Simulation summary

[hybrid DFT (HSE06)] α-quartz germania, Y on the Ge site adjacent to Al on the Ge site, charge -1, spin 1/2, about C1 symmetry: net spin on all the Al atoms = -0.01 electrons, net spin on all the Ge atoms = 0.00 electrons, net spin on all the O atoms = 1.01 electrons, net spin on all the Y atoms = 0.00 electrons